{"formula": "interstitial H in amorphous In-La oxide (In:La = 5:1)", "xc": "DD-PBE0", "remark": "a learned potential made the glass; leaves out levels buried in the valence band", "site-to-site spread (SD) of the occupied H Kohn-Sham eigenvalue, charge state -1 [eV]": 0.29}
{"formula": "SiC", "sg": "F-43m, cubic", "case": "Li interstitial at the C-core 90° Shockley partial dislocation, Burgers vector 1/6⟨112⟩, line along ⟨110⟩, glide plane (111), core structure: glide set, with the double-period reconstruction, one defect per 12.3 Å of line", "xc": "r2SCAN meta-GGA", "d_NN(Li) at the dislocation core, q = +1 [angstrom]": 1.91, "Löwdin charge on Li at the dislocation core in charge state +1 [e]": 0.78, "core-centre distance of the minimum-energy site, charge +1 [angstrom]": 2.3, "excess Voronoi volume of its most stable site in the clean dislocation core, for charge state +1 [%]": 4.3}
{"formula": "zinc-blende ZnTe", "case": "lithium at an interstitial site", "xc": "DD-RSH-CAM", "remark": "the carriers may be the host's own; a lower state may be missing; a further charge may be stable; this method missed its lab check", "only stable charge state q [e]": 1}
{"formula": "amorphous SnO2", "case": "one Ar atom, at one cell's lowest site, centred 2.3 Å from the nearest atom of the undisturbed glass, closest contact Ar to O 2.60 Å, at rest", "xc": "r2SCAN+rVV10", "remark": "a learned potential made the glass", "Bader topological charge of Ar [e]": -0.02, "Δr_max of the host atoms [angstrom]": 0.38, "glass strain energy [eV]": 0.38}
{"formula": "a-InGaZnO4 (6.9 OH/nm²)", "case": "surface O atom (bonded to H and Ga, and to In of the adsorbate; donating an H bond to O; 1.5 Å below the adsorbate-free surface's top heavy atom) beside intact adsorbed In(NMe2)3, surface coverage 0.86 nm⁻²", "xc": "PBEsol ΔSCF on r2SCAN+rVV10 geometries", "remark": "its lab check passed, but had no case like this; one small patch, and a learned potential made the glass; the surface is metastable, as it has a lower form", "O 1s core ionization energy (relative to the vacuum level of the surface with no adsorbate, calibrated using one experimental peak) [eV]": 536.09, "O 1s core-level shift with respect to the substrate line [eV]": 1.45}
{"formula": "cation-terminated In0.5Ga0.5As(001) capped with Al2O3", "case": "added Si atom (bonded to 1 O at 1.57 Å and 2 As at 2.29 to 2.41 Å; 0.9 Å into the In0.5Ga0.5As from the interface) at a Ga dangling bond (backed by two As and one O) with Si in place of the Ga (charge +2; 0.9 Å into the In0.5Ga0.5As from the interface) in a stack", "xc": "HSE06 hybrid DFT", "remark": "one small model of the interface; the alloy is an ordered stand-in; includes a wider rearrangement of the stack; the defect has rebonded away from its first site", "IAO partial charge on Si in the ground state [e]": 0.97}
{"formula": "α-cristobalite SiO2(101) with 4.9 OCH3 per nm²", "case": "recoil ejection of O from the surface, kick along the outward normal to the O atom, which has 2 O-Si bonds to the surface and lies 3.31 Å below the highest atom, 1.63 nm² cell at 0 K", "xc": "r2SCAN molecular dynamics", "remark": "not checked against measurements; from the kinematics of one elastic head-on hit from behind, so not a sputtering threshold", "lowest helium-ion bombardment energy capable of producing the threshold recoil [eV]": 18.3, "lowest neon-ion bombardment energy capable of producing the threshold recoil [eV]": 11.9, "lowest argon-ion bombardment energy capable of producing the threshold recoil [eV]": 14.3, "lowest krypton-ion bombardment energy capable of producing the threshold recoil [eV]": 21.7, "lowest xenon-ion bombardment energy capable of producing the threshold recoil [eV]": 30.2, "minimum incident electron energy to transfer the threshold recoil energy [keV]": 79.2}
{"formula": "amorphous GaZnO_x (Ga/Zn = 5/1)", "case": "Ga atom (bonded to 4 O; 3.95 Å from the defect) at interstitial H (charge +1; as a hydroxyl; nearest metals Ga at 2.4 Å, Ga at 2.4 Å, Ga at 2.5 Å, Ga at 2.9 Å and Zn at 3.1 Å)", "xc": "LAK on r2SCAN geometries", "remark": "such values missed their lab check; a learned potential made the glass", "C_Q(⁷¹Ga) [MHz]": -20.6}
{"formula": "a bilayer of GaSe-type Ga2SSe (Se-Ga-Ga-S from the bottom) on HfS2 in AbC CbbC stacking", "case": "sites lettered from the bottom, anions in capitals, strained to a common lattice", "xc": "HSE06-D3(BJ) on r2SCAN+rVV10 geometries", "remark": "not checked against measurements", "potential step (top vacuum minus bottom vacuum) [mV]": -145.2}
{"formula": "amorphous InGaO_x (In/Ga = 1/5)", "case": "O atom (bonded to 3 Ga; 3.18 Å from the defect) at interstitial H (charge -1; as H on metal; nearest metals Ga at 1.5 Å, Ga at 3.0 Å, Ga at 3.0 Å, Ga at 3.2 Å and Ga at 3.3 Å)", "xc": "r2SCAN meta-GGA", "remark": "such values missed their lab check; a learned potential made the glass; usually not the lowest form at this charge", "C_Q (e²qQ/h) of ¹⁷O [MHz]": 4.86, "quadrupolar asymmetry": 0.05}
{"formula": "Mn interstitial in a-Al2O3", "case": "in charge state 0, mean value across supercells", "xc": "r2SCAN meta-GGA", "remark": "a learned potential made the glass", "Q_Bader(Mn) at the initial minimum of the migration path [e]": 0.51, "total magnetic moment in the initial state of migration [Bohr magnetons]": 4.5, "nearest-neighbour distance of Mn in the initial state of migration [angstrom]": 2.01, "E_strain(IS) of the amorphous host, migration [eV]": 3.00}
{"formula": "TiSi", "sg": "Pnma, orthorhombic", "case": "nickel diffusion via vacancies, replacing silicon, paired with a silicon vacancy, with b < c < a", "xc": "r2SCAN meta-GGA", "net atomic charge of Ni from Bader analysis, lowest-energy state [e]": -1.52, "Ni magnetic moment in the lowest-energy configuration [Bohr magnetons]": 0.03, "defect-induced volume change upon relaxation, lowest-energy state [Å³]": -4.1, "nearest nickel-silicon separation in the lowest-energy state [angstrom]": 2.30, "nearest nickel-titanium separation in the lowest-energy state [angstrom]": 2.50}
{"formula": "amorphous mixed oxide of indium, gallium and zinc in the atomic proportions 3:1:1", "case": "O atom (bonded to 3 In; 2.67 Å from the defect) at an O vacancy with one H 2.9 Å away (charge -1; as H on metal; the missing O was bonded to 2 In, 1 Ga and 1 Zn; the metals nearest to the vacant site are In at 1.4 Å, Ga at 1.7 Å, In at 2.5 Å, Zn at 2.5 Å and In at 3.6 Å)", "xc": "r2SCAN meta-GGA", "remark": "such values missed their lab check; a learned potential made the glass; metals trap two of the electrons, and in HSE06 such forms are almost never as stable as charge +1", "C_Q (e²qQ/h) of ¹⁷O [MHz]": 5.94, "quadrupolar asymmetry": 0.74}
{"formula": "Ru(10-10) with 1.1×10¹⁴ O/cm² on its terrace", "case": "etch step *RuO3 + *O → RuO4(g) (the Ru is an adatom, and takes O from the terrace), 0.92 nm^2 surface supercell", "xc": "RPBE//r2SCAN+rVV10", "remark": "not checked against measurements; a higher saddle may lie on the way; its electronic state is in doubt; r2SCAN+rVV10's magnetism here may be an artefact; the saddle may be that of another motion", "E_act [eV]": 0.60, "activation energy of the reverse reaction, measured from the adsorbed products [eV]": 0.49, "overall barrier including desorption (largest rise from any state to a later one) [eV]": 5.29}
{"formula": "conversion of surface-bound cyclo[CCHCH2CH2CHCHCH2CH] to cyclo[CCH2CH2CHCCHCH2CH] by O adatoms, with OH* as co-product, on Pt(111)", "xc": "r2SCAN+rVV10//rev-vdW-DF2", "remark": "the same calculation in rev-vdW-DF2 missed its lab check", "activation energy relative to the separately adsorbed reactants [eV]": 1.43}
{"formula": "OH-terminated Si(111) (one OH per surface Si atom)", "case": "O atom (in Cl2MoO2; bonded to Mo, and to 2 Si of the surface) of reacted MoO2Cl2 (split into Cl2MoO (on O) and O (on Si)), surface coverage 0.87 nm⁻²", "xc": "HSE06 ΔSCF on r2SCAN+rVV10 geometries", "remark": "not checked against measurements; an idealized termination; other products may be lower", "E_B(O 1s) − E_B(O 1s, O bonded to Mo in MoO2Cl2 gas) [eV]": -2.33}